DFT results

Task: estimate the HSE result for an iron interstitial defect (Fe(i)) in α-aluminum oxide (remark: a lower state may be missing; less sure for a partly filled d or f shell; the host's gap may be too narrow; this method missed its lab check).
Answer: transition level ε(0/2−) measured from the VBM 7.59 eV and transition level ε(0/2−) measured down from the CBM 0.52 eV

Q: What does r2SCAN with HSE06 band edges give for a substitutional hydrogen impurity at the nitrogen site (H(N)) in wurtzite aluminum nitride (P63mc) (remark: the host's gap may be too narrow)?
A: The transition level ε(2+/0) measured from the VBM is 3.24 eV, the transition level ε(2+/0) measured down from the CBM is 2.35 eV, the transition level ε(0/−) measured from the VBM is 4.86 eV and the transition level ε(0/−) measured down from the CBM is 0.74 eV.

Q: What does r2SCAN with HSE06 band edges give for a substitutional iron impurity at the gallium site (Fe(Ga)) in wurtzite gallium nitride (P63mc) (remark: less sure for a partly filled d or f shell; a charge may not be stable; the host's gap may be too narrow; this method missed its lab check)?
A: The transition level ε(2+/+) measured from the VBM is 0.15 eV and the transition level ε(2+/+) measured down from the CBM is 3.06 eV.

Q: What does DD-r2SCAN give for Os on Zr's site in monoclinic ZrO2 (P21/c) (net spin 1 μB at charge -3 and 0 μB at charge -4, in a metastable form at charge -4) (remark: one charge is never the lowest (negative U); it has rearranged away from the named sites)?
A: The transition level ε(3−/4−) measured from the VBM is 5.66 eV and the transition level ε(3−/4−) measured down from the CBM is 0.35 eV.

Task: estimate the r2SCAN+rVV10 + spin-orbit coupling result for Ni adatom on free-standing monolayer 2H-WS2 (remark: such values missed their lab check).
Answer: transition level ε(+/0) measured from the VBM -0.25 eV, transition level ε(+/0) measured down from the CBM 1.96 eV and position of the +1/0 defect transition level relative to E_vac -5.97 eV

Task: estimate the r2SCAN+rVV10 result for an adatom of Na on free-standing monolayer 2H-MoS2 (remark: a shallow level, mostly set by the cell's size; depends on the cell's size; such values missed their lab check).
Answer: transition level ε(+/0) measured from the VBM 1.39 eV, transition level ε(+/0) measured down from the CBM 0.38 eV and position of the +1/0 defect transition level relative to E_vac -4.77 eV

Q: What does HSE give for Al on Te's site in free-standing monolayer 2H-MoTe2 (remark: such values missed their lab check)?
A: The transition level ε(+/0) measured from the VBM is -0.06 eV, the transition level ε(+/0) measured down from the CBM is 1.63 eV, the position of the +1/0 defect transition level relative to E_vac is -5.28 eV, the transition level ε(0/−) measured from the VBM is 0.65 eV, the transition level ε(0/−) measured down from the CBM is 0.92 eV and the position of the 0/-1 defect transition level relative to E_vac is -4.56 eV.

Task: estimate the HSE result for a substitutional arsenic impurity at the oxygen site (As(O)) in baddeleyite-type hafnia (O sublattice position coordinated by 4 Hf atoms, mean separation 2.20 Å, total spin magnetization 0 μB (charge state +5), 1 μB (charge state +4), metastable state of the +5 defect) (remark: it has rearranged away from the named sites; one charge is never the lowest (negative U); an unsure charge correction).
Answer: transition level ε(5+/4+) measured from the VBM 1.55 eV and transition level ε(5+/4+) measured down from the CBM 4.17 eV

Task: estimate the HSE result for a substitutional rhodium impurity at the indium site (Rh(In)) in indium gallium zinc oxide (R3m) (remark: less sure for a partly filled d or f shell; the host's gap may be too narrow).
Answer: transition level ε(+/0) measured from the VBM 1.14 eV and transition level ε(+/0) measured down from the CBM 1.89 eV

Task: estimate the HSE result for a substitutional phosphorus impurity at the oxygen site (P(O)) in quartz (silica) (P3221) (μ_tot(q = +2) = 1 μB, μ_tot(q = +1) = 2 μB, q = +1 in a metastable atomic configuration) (remark: it has rearranged away from the named sites).
Answer: transition level ε(2+/+) measured from the VBM 2.29 eV and transition level ε(2+/+) measured down from the CBM 5.54 eV

Q: What does r2SCAN+rVV10 + spin-orbit coupling give for Al adatom defect on a suspended 1T-ZrS2 monolayer (remark: such values missed their lab check)?
A: The transition level ε(2+/+) measured from the VBM is 0.82 eV, the transition level ε(2+/+) measured down from the CBM is 0.67 eV and the position of the +2/+1 defect transition level relative to E_vac is -5.93 eV.

Q: What does DD-RSH-CAM give for a substitutional copper impurity at the carbon site (Cu(C)) in 4H-silicon carbide (at the 2a Wyckoff position with 4 Si nearest neighbours, average distance 1.89 Å) (remark: less sure for a partly filled d or f shell; a charge may not be stable; this method missed its lab check)?
A: The transition level ε(3+/2+) measured from the VBM is 1.51 eV, the transition level ε(3+/2+) measured down from the CBM is 1.82 eV, the transition level ε(2+/+) measured from the VBM is 1.52 eV, the transition level ε(2+/+) measured down from the CBM is 1.82 eV, the transition level ε(−/2−) measured from the VBM is 3.23 eV and the transition level ε(−/2−) measured down from the CBM is 0.11 eV.